Simulation summary

ZrCo2Ge [Immm] | r2SCAN | cell volume per atom: 13.7 Å³ per atom
tetragonal ordered LiIn0.5Ga0.5Se2 [I-4, no. 82], on the lattice of Li2InGaS4 | r2SCAN | lowest q = 0 optical phonon frequency ν_opt (minus sign if imaginary): 55.69 cm⁻¹
orthorhombic Ta3Mo [Immm, no. 71] | HISS | DOS within ~0.2 eV of EF: 0.709 states/eV per atom | average Fermi velocity: 5.886 10⁵ m/s
monoclinic SrScCuTe3 [P2_1/m, no. 11] | r2SCAN | average electron effective mass: 0.55 mₑ
hexagonal NaGeSb [P6_3mc, no. 186], +2% biaxial strain in the (0001) plane | PBEsol | lowest q = 0 optical phonon frequency ν_opt (minus sign if imaginary): 33.31 cm⁻¹
cubic MgZrIrIn [F-43m, no. 216] | PET-OMat-S (machine-learned potential) | heat of formation: -0.48 eV/atom
CaZnSn [F-43m] | HSE12 | Poisson's ratio from the Hill-averaged bulk and shear moduli: 0.215 | speed of sound (longitudinal, polycrystalline): 4.333 km s⁻¹ | polycrystalline shear wave velocity: 2.611 km s⁻¹ | Debye temperature derived from elastic moduli: 294.0 K
tetragonal Re2CoZn [P4mm, no. 99], on the lattice of Mn2CoZn | TPSS | DOS within ~0.2 eV of EF: 0.877 states/eV per atom | average Fermi velocity: 2.483 10⁵ m/s